Simulation summary

Crystal	System	Method	Remark	Lower limit of log10 r_uptake(Cu(111)) − log10 r_uptake(SiO2) at 150 °C	Lower limit of log10 r_uptake(Cu(111)) − log10 r_uptake(SiO2) at 250 °C	Maximum log10 ratio of uptake rates, Cu(111) over SiO2, at 150 °C (upper bound)	Maximum log10 ratio of uptake rates, Cu(111) over SiO2, at 250 °C (upper bound)
bare Cu(111) versus amorphous SiO2 with 4.1 OH per nm²	initial uptake of trimethylaluminium after the inhibitor butanethiol (100 Pa; a full layer wherever it stays), precursor at 10 Pa	transition-state theory on optB88-vdW//r2SCAN+rVV10 (no better than guessing on published processes)	r2SCAN+rVV10 missed its lab check on sticking probabilities; first steps on ideal surfaces, not a film's selectivity; one patch of a glass that a learned potential made; the limits are for a further step that takes 1 s or no time; the slab has a lower form; this approach missed its lab check on selectivity; uptake on Cu(111) is rough	-37.6	-31.3	-33.4	-27.9